We ran r2SCAN+rVV10 on a top La atom (originally bonded to 8 Cl) carrying 3 acnac (the surface has 3 Cl fewer; acnac = 4-iminopent-2-en-2-olate) on LaCl3(10-10) (1.96 nm² cell) (remark: a state may be metastable) and found that its Bader charge on La is 2.21 e, its overall QTAIM (Bader) charge of the ligands is -1.99 e, its outward movement of the La atom is 0.46 angstrom, its shortest surface bond of the La atom is 2.99 angstrom and its number of bonds anchoring the lanthanum atom to the surface that remain is 5.